With DFT (PBEsol), we obtain for Cd2AsP3 (C2) an atomic volume of 22 Å^3/atom.